DFT-PBE gives a B31 NiSi(100) slab (slab thickness = 5.2 Å) a surface energy per unit area of 2.05 J m⁻². PET-OMAD-S (machine-learned potential) predicts that a BiCuSeO(100) slab in No. 129 (slab thickness = 5.8 Å) has a surface energy per unit area of 0.61 J m⁻². DFT-PBE gives a LaCu2Si2(100) slab in No. 139 (slab thickness = 6.2 Å) (remark: doubtful: it includes the strain energy of another functional's geometry) a surface energy per unit area of 1.57 J m⁻². PET-OMat-S (machine-learned potential) gives a Cr3Si(110) slab in No. 225 (slab thickness = 8.0 Å) a surface energy per unit area of 2.24 J m⁻².